First-principles data

r2SCAN with HSE06's shift gives a-HfO2-MgO-SiO2 (34 mol% MgO and 12 mol% SiO2, balance HfO2) (remark: a learned potential made the glass) a computed Tauc gap of 5.741 eV and a refractive index at 633 nm of 1.903.

r2SCAN with HSE06's shift gives a-Si0.88Mg0.12O0.6N0.86 (remark: a learned potential made the glass) a computed Tauc gap of 5.021 eV and a refractive index at 633 nm of 1.837.

r2SCAN with HSE06's shift predicts that amorphous Y2O3-doped HfO2 (6.4 mol% Y2O3) (remark: a learned potential made the glass) has a computed Tauc gap of 5.467 eV and a refractive index at 633 nm of 2.082.

r2SCAN with HSE06's shift predicts that a-Al0.63Si0.31Ca0.06O0.67N0.64 (remark: a learned potential made the glass) has a computed Tauc gap of 4.733 eV and a refractive index at 633 nm of 1.843.

r2SCAN with HSE06's shift predicts that amorphous Sn69Zn31 oxide (remark: a learned potential made the glass) has a computed Tauc gap of 2.249 eV and a refractive index at 633 nm of 2.065.

r2SCAN with HSE06's shift predicts that a-Se55Ge28Te17 (remark: a learned potential made the glass; this method failed a lab check: Tauc gap, between like materials) has a computed Tauc gap of 1.176 eV.

r2SCAN with HSE06's shift predicts that a-S31Ge30Se26As13 (remark: a learned potential made the glass; this method failed a lab check: Tauc gap, between like materials) has a computed Tauc gap of 1.517 eV.

r2SCAN with HSE06's shift predicts that amorphous Ge56Ti44 oxide (remark: a learned potential made the glass) has a computed Tauc gap of 4.585 eV and a refractive index at 633 nm of 1.928.

r2SCAN with HSE06's shift gives amorphous Sb34Ge11Se55 (remark: a learned potential made the glass; this method failed a lab check: Tauc gap, between like materials) a computed Tauc gap of 1.171 eV.

r2SCAN with HSE06's shift predicts that a-SiO2-B2O3-SrO (17 mol% B2O3 and 12.9 mol% SrO, balance SiO2) (remark: a learned potential made the glass) has a computed Tauc gap of 7.161 eV and a refractive index at 633 nm of 1.516.

r2SCAN with HSE06's shift gives a-B0.51Si0.49O1.23N0.35 (remark: a learned potential made the glass) a computed Tauc gap of 5.756 eV and a refractive index at 633 nm of 1.562.

r2SCAN with HSE06's shift gives a-SiO2-ZnO-B2O3 (28.1 mol% ZnO and 8.1 mol% B2O3, balance SiO2) (remark: a learned potential made the glass) a computed Tauc gap of 5.137 eV and a refractive index at 633 nm of 1.538.

r2SCAN with HSE06's shift gives a-Se39S33Ge28 (remark: a learned potential made the glass; this method failed a lab check: Tauc gap, between like materials) a computed Tauc gap of 2.012 eV.

r2SCAN with HSE06's shift predicts that amorphous Ge31Sb16As11Se42 (remark: a learned potential made the glass; this method failed a lab check: Tauc gap, between like materials) has a computed Tauc gap of 0.579 eV.

r2SCAN with HSE06's shift gives amorphous Al52Nb25Ta23 oxide (remark: a learned potential made the glass) a computed Tauc gap of 4.354 eV and a refractive index at 633 nm of 1.940.

r2SCAN with HSE06's shift gives a-Se39Te31As30 (remark: a learned potential made the glass; this method failed a lab check: Tauc gap, between like materials) a computed Tauc gap of 1.011 eV.

r2SCAN with HSE06's shift predicts that a-Hf0.73Si0.21Zr0.06O1.36N0.43 (remark: a learned potential made the glass) has a computed Tauc gap of 4.027 eV and a refractive index at 633 nm of 2.168.

r2SCAN with HSE06's shift predicts that a-Te31Ge24Sb24Si21 (remark: a learned potential made the glass; this method failed a lab check: Tauc gap, between like materials) has a computed Tauc gap of 0.489 eV.

r2SCAN with HSE06's shift gives a-Ta2O5-TiO2 (30.5 mol% TiO2, balance Ta2O5) (remark: a learned potential made the glass) a computed Tauc gap of 4.409 eV and a refractive index at 633 nm of 2.144.

r2SCAN with HSE06's shift predicts that amorphous Si63P25Y12 oxide (remark: a learned potential made the glass) has a computed Tauc gap of 7.037 eV and a refractive index at 633 nm of 1.538.

r2SCAN with HSE06's shift predicts that a-S37Sb29Ge28Si6 (remark: a learned potential made the glass; this method failed a lab check: Tauc gap, between like materials) has a computed Tauc gap of 0.653 eV.

r2SCAN with HSE06's shift gives amorphous HfO2-doped Al2O3 (14.8 mol% HfO2) (remark: a learned potential made the glass) a computed Tauc gap of 5.944 eV and a refractive index at 633 nm of 1.723.

r2SCAN with HSE06's shift gives amorphous Si77K23 oxide (remark: a learned potential made the glass) a computed Tauc gap of 6.457 eV and a refractive index at 633 nm of 1.478.

r2SCAN with HSE06's shift gives a-SiO2-Al2O3-ZrO2 (29.2 mol% ZrO2 and 17 mol% Al2O3, balance SiO2) (remark: a learned potential made the glass) a computed Tauc gap of 5.698 eV and a refractive index at 633 nm of 1.730.

r2SCAN with HSE06's shift gives a-Se69As17Ge14 (remark: a learned potential made the glass; this method failed a lab check: Tauc gap, between like materials) a computed Tauc gap of 1.739 eV.

r2SCAN with HSE06's shift predicts that amorphous Ti67Si33 oxide (remark: a learned potential made the glass) has a computed Tauc gap of 4.340 eV and a refractive index at 633 nm of 2.051.

r2SCAN with HSE06's shift predicts that a-TiO2-Al2O3-Nb2O5 (22.5 mol% Al2O3 and 22.5 mol% Nb2O5, balance TiO2) (remark: a learned potential made the glass) has a computed Tauc gap of 4.171 eV and a refractive index at 633 nm of 2.159.

r2SCAN with HSE06's shift predicts that a-Te53As35Sb12 (remark: a learned potential made the glass; this method failed a lab check: Tauc gap, between like materials) has a computed Tauc gap of 0.659 eV.

r2SCAN with HSE06's shift gives amorphous Sn76Zr14In10 oxide (remark: a learned potential made the glass) a computed Tauc gap of 2.665 eV and a refractive index at 633 nm of 2.081.

r2SCAN with HSE06's shift gives amorphous Nb55Ga45 oxide (remark: a learned potential made the glass) a computed Tauc gap of 4.444 eV and a refractive index at 633 nm of 1.973.

r2SCAN with HSE06's shift predicts that a-Al2O3-SiO2-B2O3 (41.3 mol% SiO2 and 13.5 mol% B2O3, balance Al2O3) (remark: a learned potential made the glass) has a computed Tauc gap of 6.310 eV and a refractive index at 633 nm of 1.578.

r2SCAN with HSE06's shift predicts that amorphous Al86Mg14 oxide (remark: a learned potential made the glass) has a computed Tauc gap of 5.345 eV and a refractive index at 633 nm of 1.672.